Computed values

When tetragonal Ru-Rh-Pt compound RuRh<sub>2</sub>Pt (#99) is calculated with DFT-LDA (remark: doubtful: it includes the strain energy of another functional's geometry), the formation energy from the elements is 0.0 eV/atom. We ran GGA-PBEsol on the (11-20) surface of trigonal zinc bismuth oxide (ZnBi<sub>2</sub>O<sub>6</sub>) (#162) (slab thickness = 10.9 Å) and found that its CBM depth below vacuum is 7.1 eV. When tetragonal barium lanthanum titanium oxide (BaLaTi<sub>2</sub>O<sub>5</sub>) (#123) is calculated with PBEsol+DMFT, the largest long-lived d-shell local moment in the paramagnetic state is 0.192 μB and the largest unscreened (instantaneous) d-shell local moment is 1.335 μB. When a substitutional Lu impurity at the Nb site in cubic Nb-Ir compound Nb<sub>3</sub>Ir (#223) (1-in-24 replacement) is calculated with SevenNet-0 (machine-learned potential), the substitution energy E<sub>sub</sub> is 0.6 eV.